Simulation summary

Within vdW-DF, SnS2 (R-3m) (+1% biaxial strain in the (10-10) plane) is found to have a calculated lowest direct bandgap of 1.730 eV. Experiment gives unstrained SnS2 (CdI2 type, P-3m1) a smallest direct gap of 2.88 eV (single crystal, forbidden direct transitions, optical absorption). Within HSE06+BSE, SrP2PtO6 (R-3m) is found to have a binding energy E_b of the lowest-energy direct exciton of 0.898 eV and a lowest bright exciton energy of 1.954 eV. CoPt3Ti3Al (C222) (on the lattice of CoAg3Ti3Al) was studied in OFR2, where its electronic density of states near the Fermi level (within about 0.2 eV) equals 0.740 states/eV per atom. Within WC, Ba2CaAs2 (Ibam) (remark: doubtful: it includes the strain energy of another functional's geometry) is found to have a ΔE_f of -1.23 eV per atom. Within r2SCAN, Ti5ZnSn2 (I4/mmm) is found to have an average volume per atom of 17.7 Å3/atom. Within LDA, GeSi5 (C222) (+3% biaxial strain in the (001) plane, other dimensions held) is found to have a calculated energy gap of 0.27 eV. Within r2SCAN, CoSeS (Pmn21) (spins ferromagnetic) is found to have a magnetic moment per atom of 0.33 μB per atom. Within AM05, Cu2PbSeS2 (Cc) is found to have an electronic density of states near the Fermi level (within about 0.4 eV) of 0.570 states/eV per atom. Within PBEsol, Mn2S3 (R-3c) (at 4.5 GPa) is found to have an electronic density of states near the Fermi level (within about 0.2 eV) of 0.614 states/eV per atom and a highest spin magnetic moment among all atomic sites of 1.841 μB. Within LDA, C32H26P2O4 (P-1) (remark: doubtful) is found to have a directional harmonic mean hole mass ⟨1/m_h*⟩⁻¹ of 8.791 m0. VCo (Pm-3m) (-1.5% uniaxial strain along [111]) was studied in r2SCAN+SOC, where its magnetic moment per atom equals 0.98 μB per atom. Within PBEsol, Ba2Sc2Sn2O (I4/mmm) (remark: without LO-TO splitting) is found to have an ω_max(Γ) of 315 cm-1. Ni3CoPt4 (C2/m) was studied in PBEsol, where its average volume per atom equals 12.9 Å3/atom. InGa6As7 (R3) (on the lattice of InGa6P7) was studied in HSE06, where its electron effective mass m* equals 0.34 m0. Ca2HgSn (Fm-3m) was studied in PBEsol, where its reflectance (589 nm) equals 58.71 %, its n(589 nm) equals 2.143, its imaginary refractive index (589 nm) equals 3.299, its n(193 nm) equals 0.702 and its imaginary refractive index (193 nm) equals 1.310. Within rVV10, Sn2GeSSe5 (P3m1) is found to have a polycrystalline shear modulus in the Voigt-Reuss-Hill approximation of 14.05 GPa, an E_VRH of 37.32 GPa, an elastic constant C11 of 87.86 GPa, an elastic constant C12 of 34.37 GPa, an elastic constant C13 of 24.67 GPa and an elastic constant C33 of 31.98 GPa.